Calculated properties

| crystal | space group | case | method | remark | result |
|---|---|---|---|---|---|
| orthorhombic Y3ScGe8 | C222 | - | vdW-DF2 | - | near-Fermi-level density of states (DOS, window half-width ≈ 0.4 eV) 0.393 states/eV per atom |
| Zr5Te4 | I4/m | Na substituting for Zr (12-fold site), 1 in 15 | DFT (r2SCAN) | - | ΔE_sub 1.56 eV |
| rhombohedral IrCo2NiGa4 | R-3m | (11-20) surface plane, 10.3 Å thin film | hybrid DFT (HSE06) | doubtful: it includes the strain energy of another functional's geometry | surface energy per unit area 1.27 J/m2 |
| hexagonal LaScMn6Rh6P8 | P-6m2 | - | PBEsol+DMFT | - | long-time d-shell moment in the paramagnet (maximum over sites) 0.933 μB; largest unscreened (instantaneous) d-shell local moment 2.137 μB; mass enhancement m*/m 2.025 |
| chalcopyrite AgInTe2 | - | Hf on the Ag site, sublattice concentration 1/10 | WC | doubtful: the moment doesn't fit the electron count, so bands are partly filled on this k-mesh | net spin magnetic moment per cell 1.912 μB; largest single-site spin moment (m_max) 0.929 μB |
| In2Ga4PSb5 | P3m1 | Sn substituting for Sb (site 2 of 5), 5% Sn | PBE0 | - | calculated energy gap between occupied and unoccupied states 0.000 eV |
| cubic WO3 | - | Mn on the W site, sublattice concentration 1/8 | DFT (r2SCAN) | - | net spin magnetic moment per cell 4.993 μB; largest single-site spin moment (m_max) 2.570 μB |
| monoclinic In7GaAs4Sb4 | Pm | P on the As site (site 4 of 4), sublattice concentration 1/8 | PET-OMat-S (machine-learned potential) | - | ΔE_sub 0.07 eV |
| Cs2K4I5Br | Amm2 | - | MS-PBEl | doubtful: it includes the strain energy of another functional's geometry | enthalpy of mixing ΔH_mix from the I4/mmm end members CsK2Br3 and CsK2I3 7.615 meV/atom |
| tetragonal Al6As5Sb | P-4m2 | Sn on the Al site (site 3 of 3), sublattice concentration 1/12 | DFT (LDA) | - | calculated maximum bandgap in the neighbourhood of the Fermi energy 0.860 eV; calculated energy gap between occupied and unoccupied states 0.000 eV |
| monoclinic Y8P3S4 | C2/m | neutral S vacancy (site 3 of 3), simulation box of 30 atoms | DFT (r2SCAN) | - | average nearest-neighbor outward relaxation at the defect site 0.018 angstrom; max. displacement of host atoms 0.036 angstrom |
| orthorhombic ordered V7W0.5Mo0.5 | Cmmm | neutral W-on-vanadium antisite (site 2 of 6), vs. pure elements, 32 atoms/cell | OFR2 | doubtful: it includes the strain energy of another functional's geometry | defect formation enthalpy ΔH_f -0.15 eV |
| tetragonal Ti4MnCo5 | P4/mmm | (1 1 0) surface plane, 6.2 Å thin film | DFT (PBEsol) | - | near-Fermi-level density of states (DOS, window half-width ≈ 0.2 eV) 0.730 states/eV per atom; spin polarization near the Fermi level -0.99 %; largest single-site spin moment (m_max) 3.370 μB |
| tetragonal Rb3AuI2 | I4/mmm | (1 0 0) surface plane, 7.6 Å thin film | SOGGA | - | electron affinity (EA) 2.01 eV |
| orthorhombic BeZnS2 | Pna2_1 | Al on the Zn site, sublattice concentration 1/8 | SG4 | - | ΔE_sub 1.62 eV |
| tetragonal Y3Cu2Ag | P4/mmm | - | PET-MAD-S 1.6 (machine-learned potential) | - | Voigt–Reuss–Hill shear modulus 30.78 GPa; aggregate Young's modulus Y (VRH) 80.41 GPa; elastic tensor component C11 109.1 GPa; elastic tensor component C12 48.01 GPa; elastic tensor component C13 49.97 GPa; elastic tensor component C33 107.9 GPa |